Simulation summary

According to r²SCAN+rVV10, a wurtzite-phase Al0.67Sc0.33N(0001) layer between two molybdenum (110) contacts held at the same potential (8 cation planes thick, ordered alloy with zigzag chains of the rarer cation, bcc Mo strained to fit the film, abrupt single-domain model, with Al in place of the metal of the electrode's first plane at its top interface, polarized away from the top interface) (remark: the same calculation in HSE06 missed its lab check; an electrode reconstructed) has a conduction-band offset from the electrode Fermi level (P away from the interface) of 0.74 eV, an electron barrier height for polarization directed toward the interface of 1.47 eV, a hole barrier height for polarization directed away from the interface of 2.68 eV and a Schottky barrier for holes Φ_Bp (P toward the contact) of 1.94 eV. According to RPBE on r²SCAN+rVV10 geometries, a ferroelectric o-phase (Pca21) Hf0.5Zr0.5O2 (001) layer between two grounded Ti-terminated TiN (111) contacts (thickness 8 cation planes, ordered alloy, NaCl-type TiN strained to the film, abrupt single-domain model, cubic fluorite as the polarization reference, top interface with 1/2 additional F per outermost cation, polarization down (away from the top)) (remark: the same calculation in HSE06 missed its lab check) has a conduction-band offset from the electrode Fermi level (P away from the interface) of 0.59 eV and an electron barrier height for polarization directed toward the interface of 0.32 eV. At the PBEsol with a finer k-mesh on r²SCAN+rVV10 geometries level, a shorted capacitor of wurtzite AlN (0001) between Ti-ended TiN(111) electrodes (8 cation planes thick, rock-salt TiN strained to fit the film, abrupt single-domain model, with 1/3 N removed for each outermost cation at its top interface, polarized toward the top interface) (remark: the same calculation in HSE06 missed its lab check; sensitive to spin) shows a conduction-band offset from the electrode Fermi level (P away from the interface) of 1.82 eV, an electron barrier height for polarization directed toward the interface of 1.51 eV, a hole barrier height for polarization directed away from the interface of 2.40 eV and a Schottky barrier for holes Φ_Bp (P toward the contact) of 2.70 eV. According to LDA on r²SCAN+rVV10 geometries, a short-circuited capacitor of tetragonal P4mm BaTiO3 (001) between a SrO-terminated SrRuO3(001) bottom electrode and a SrO-terminated SrMoO3(001) top electrode (17 cation planes thick, ending in TiO2, cubic perovskite SrRuO3 and cubic perovskite SrMoO3 strained to fit the film, abrupt single-domain model, polarized away from the top interface, reached by spontaneous reversal from the opposite polarity) (remark: the same calculation in HSE06 missed its lab check; sensitive to the k-mesh; sensitive to spin; a band edge is near the Fermi level in r2SCAN+rVV10, so carriers may spill into the film) has a conduction-band offset from the electrode Fermi level (P away from the interface) of 0.24 eV, an electron barrier height for polarization directed toward the interface of -0.02 eV, a hole barrier height for polarization directed away from the interface of 1.54 eV and a Schottky barrier for holes Φ_Bp (P toward the contact) of 1.79 eV. At the LDA on r²SCAN+rVV10 geometries level, a shorted MIM capacitor with Pt(110) electrodes and a tetragonal (P42/nmc) ZrO2(100) dielectric (8 cation planes, same lattice as the polar phase, pseudocubic indices, fourfold axis parallel to the film plane along the polar phase's long axis, fcc Pt electrodes strained onto the film, abrupt monodomain) (remark: the same calculation in HSE06 missed its lab check; the electrode is strained by up to 5.3%; an electrode reconstructed) shows a mean electron SBH of the two contacts of 1.60 eV and a valence band offset to the electrode Fermi level, averaged over both interfaces of 2.37 eV. According to r²SCAN+rVV10, a shorted parallel-plate capacitor made of (0001)-oriented WZ ZnO and (111)-oriented, nitrogen-terminated TiN electrodes (thickness 8 cation planes, NaCl-type TiN strained to the film, monodomain) (remark: the same calculation in HSE06 missed its lab check; an electrode reconstructed; an interface reacted) has a conduction-band offset from the electrode Fermi level (P away from the interface) of 0.74 eV, an electron barrier height for polarization directed toward the interface of 0.42 eV, a hole barrier height for polarization directed away from the interface of 0.45 eV and a Schottky barrier for holes Φ_Bp (P toward the contact) of 0.77 eV. At the RPBE on r²SCAN+rVV10 geometries level, a shorted capacitor of polar (Pca21) Hf0.5Zr0.5O2 (111) between Pt(111) electrodes (6 cation planes thick, ordered alloy, fcc Pt strained to fit the film, abrupt single-domain model, polarization counted from cubic fluorite, with W in place of all the outermost cations and 1 O added for each outermost cation at its top interface, polarized toward the top interface) (remark: the same calculation in HSE06 missed its lab check; an electrode reconstructed; the film became distorted at an interface) shows a conduction-band offset from the electrode Fermi level (P away from the interface) of 2.08 eV, an electron barrier height for polarization directed toward the interface of 1.68 eV, a hole barrier height for polarization directed away from the interface of 2.13 eV and a Schottky barrier for holes Φ_Bp (P toward the contact) of 2.53 eV. According to RPBE on r²SCAN+rVV10 geometries, a ferroelectric Pca2_1 Hf0.5Zr0.5O2(001) film sandwiched between Mo(110) electrodes under short-circuit conditions (8 cation planes, ordered alloy film, bcc Mo strained in-plane to the film, monodomain with abrupt interfaces, P from cubic fluorite, top electrode's first atomic layer swapped entirely for Al, up-polarized (toward the top interface)) (remark: the same calculation in HSE06 missed its lab check) has a conduction-band offset from the electrode Fermi level (P away from the interface) of 1.28 eV, an electron barrier height for polarization directed toward the interface of 0.46 eV, a hole barrier height for polarization directed away from the interface of 2.85 eV and a Schottky barrier for holes Φ_Bp (P toward the contact) of 3.67 eV.